Task: estimate the r²SCAN result for ordered Mo1.5W0.5Ru5Cu (space group Imm2).
Answer: crystal density 12.13 g/cm3, ⟨dNN⟩ 2.651 angstrom, unit-cell edge length a 5.460 angstrom, unit cell dimension b 8.628 angstrom, lattice parameter c 9.350 angstrom and mean nearest-neighbour (NN) distance of tungsten for a coordination number of 12 2.700 angstrom

Q: What does r²SCAN give for Ag4SiCO6 (space group Pm)?
A: The crystal density is 6.261 g/cm3, the ⟨dNN⟩ is 1.715 angstrom, the unit-cell edge length a is 2.961 angstrom, the unit cell dimension b is 10.23 angstrom, the lattice parameter c is 4.973 angstrom and the angle β between the conventional lattice vectors a and c is 92.49 deg.

Q: What does HSE give for Al2Ge2O7 (space group Fd-3m)?
A: The crystal density is 5.133 g/cm3, the ⟨dNN⟩ is 1.888 angstrom, the unit-cell edge length a is 9.304 angstrom and the mean nearest-neighbour (NN) distance of aluminum for a coordination number of 2 is 2.014 angstrom.

Q: What does r²SCAN give for Y4CSeS (space group Imma)?
A: The crystal density is 4.766 g/cm3, the ⟨dNN⟩ is 2.587 angstrom, the unit-cell edge length a is 7.664 angstrom, the unit cell dimension b is 11.05 angstrom, the lattice parameter c is 7.880 angstrom and the mean nearest-neighbour (NN) distance of sulfur for a coordination number of 6 is 2.766 angstrom.

Task: estimate the HSE result for ordered Cs0.5K0.5CN5O2 (space group P1).
Answer: crystal density 2.241 g/cm3, ⟨dNN⟩ 1.475 angstrom, unit-cell edge length a 5.412 angstrom, unit cell dimension b 6.492 angstrom, lattice parameter c 9.157 angstrom and mean nearest-neighbour (NN) distance of potassium for a coordination number of 8 3.074 angstrom

Task: estimate the GGA-PBEsol result for FeMn4CoPt4 (space group Amm2).
Answer: crystal density 13.99 g/cm3, ⟨dNN⟩ 2.478 angstrom, unit-cell edge length a 4.312 angstrom, unit cell dimension b 2.838 angstrom, lattice parameter c 21.62 angstrom and mean nearest-neighbour (NN) distance of cobalt for a coordination number of 12 2.603 angstrom

Q: What does r²SCAN give for Fe3CoRh4As8 (space group Cm)?
A: The crystal density is 8.923 g/cm3, the ⟨dNN⟩ is 2.378 angstrom, the unit-cell edge length a is 10.80 angstrom, the unit cell dimension b is 7.093 angstrom, the lattice parameter c is 8.077 angstrom and the angle β between the conventional lattice vectors a and c is 131.9 deg.

Task: estimate the r²SCAN result for ordered ZnP0.5As1.5 (space group Cmc2_1).
Answer: crystal density 4.964 g/cm3, ⟨dNN⟩ 2.344 angstrom, unit-cell edge length a 11.77 angstrom, unit cell dimension b 6.792 angstrom, lattice parameter c 6.468 angstrom and mean nearest-neighbour (NN) distance of arsenic for a coordination number of 4 2.412 angstrom